When the Al-O bond-breaking step in the wet etch of Al(OH)2(H2O)-OSi(OH)3 (cluster model of Al silicate) by aqueous HF with H3O⁺ (3 further explicit waters, etchant at 1 mol/L, its parts already together, a path on which the metal first binds the new group) is calculated with r2SCAN-D4/SMD//B3LYP-D4 (remark: this method missed its lab check; includes the metal's uptake of water; the metal may hold too few waters; forms with a further bridge, which can be much lower, were left out), the Gibbs energy of the product complex relative to the separated reactants (25 °C) is -75.5 kJ/mol.
We ran ωB97M-V/C-PCM//B3LYP-D4 on the aqueous cleavage of the Si-N bond of Si(OSiH3)2(NH2)-NHSiH3 (a cluster model of silicon oxynitride) by F⁻ with NH4⁺ (3 further explicit waters, etchant at 1 mol/L, its parts already together, associative path) (remark: this method missed its lab check) and found that its Gibbs energy of the product complex relative to the separated reactants (25 °C) is -29.5 kJ/mol.
When the wet-etch step in which H3PO4 in water breaks the Si-O bond of the SiO2 cluster model Si(OH)F2-OSiH3 (no further explicit waters, etchant at 1 mol/L, associative path) is calculated with ωB97M-V/SMD//B3LYP-D4 (remark: this method missed its lab check), the Gibbs energy of the product complex relative to the separated reactants (25 °C) is 37.6 kJ/mol.
When the aqueous cleavage of the In-N bond of InCl2(H2O)-NH2 (a cluster model of InN) by HF (3 further explicit waters, etchant at 1 mol/L, a path on which the metal first binds the new group) is calculated with ωB97M-V/SMD//B3LYP-D4 (remark: this method missed its lab check; includes the metal's uptake of water; the metal may hold too few waters), the Gibbs energy of the product complex relative to the separated reactants (25 °C) is -18.0 kJ/mol.
We ran LC-ωPBE-D3(BJ)/SMD//B3LYP-D4 on the aqueous cleavage of the Si-Ge bond of SiH2(OH)-GeH3 (a cluster model of SiGe) by OH⁻ with N(CH3)4⁺ (3 further explicit waters, etchant at 1 mol/L, its parts already together, associative path) (remark: this method missed its lab check) and found that its Gibbs energy of the product complex relative to the separated reactants (25 °C) is -90.7 kJ/mol.
We ran ωB97M-V/SMD//B3LYP-D4 on the cleavage of the Si-N bond in Si(NH2)(OH)2-N(SiH3)2 (Si3N4 cluster model) by aqueous HF in the presence of H3PO4 (3 further explicit waters, etchant at 1 mol/L, its parts already together, associative path) (remark: this method missed its lab check) and found that its Gibbs energy of the product complex relative to the separated reactants (25 °C) is -65.8 kJ/mol.
When H2SO5 oxidation of the Ge–Ge linkage of GeH(OH)2-GeH3 (a molecular model of germanium) in water (3 further explicit waters, etchant at 1 mol/L, its parts already together, multistep oxidation) is calculated with PBE0-D3(BJ)/SMD//B3LYP-D4 (remark: this method missed its lab check), the Gibbs energy of the product complex relative to the separated reactants (25 °C) is -370.6 kJ/mol.
When the hydrolysis of the Ge-Ge bond in Ge(OH)2F-GeH3 (a cluster model of germanium) in aqueous solution (3 further explicit waters, in pure water, associative path) is calculated with PBE0-D3(BJ)/SMD//B3LYP-D4 (remark: this method missed its lab check; a structure keeps a stray imaginary mode), the Gibbs energy of the product complex relative to the separated reactants (25 °C) is 31.8 kJ/mol.
When aqueous Sc-O scission with HF2⁻ as the etching species (Sc(OH)2(H2O)-OSc(OH)2(H2O) cluster for Sc2O3) (3 further explicit waters, etchant at 1 mol/L, a path on which the metal first binds the new group) is calculated with LC-ωPBE-D3(BJ)/SMD//B3LYP-D4 (remark: this method missed its lab check; includes the metal's uptake of water; the metal may hold too few waters; forms with a further bridge, which can be much lower, were left out), the Gibbs energy of the product complex relative to the separated reactants (25 °C) is -106.4 kJ/mol.
We ran ωB97M-V/C-PCM//B3LYP-D4 on the NH3-assisted aqueous-phase reaction Ge(OH)3-GeH3 + H2O (Ge–Ge cleavage, Ge cluster model) (3 further explicit waters, etchant at 1 mol/L, associative path) (remark: this method missed its lab check) and found that its Gibbs energy of the product complex relative to the separated reactants (25 °C) is 33.5 kJ/mol.
When the wet-etch step in which H3PO4 in water breaks the Si-O bond of the SiO2 cluster model Si(OH)2F-OSiH3 (6 further explicit waters, etchant at 1 mol/L, associative path) is calculated with ωB97M-V/SMD//B3LYP-D4 (remark: this method missed its lab check), the Gibbs energy of the product complex relative to the separated reactants (25 °C) is 34.1 kJ/mol.
We ran LC-ωPBE-D3(BJ)/SMD//B3LYP-D4 on the aqueous cleavage of the Si-O bond of Si(OH)3-OGe(OH)3 (a cluster model of SiGe's oxide) by HF with HCl (3 further explicit waters, etchant at 1 mol/L, its parts already together, associative path) (remark: this method missed its lab check) and found that its Gibbs energy of the product complex relative to the separated reactants (25 °C) is 0.8 kJ/mol.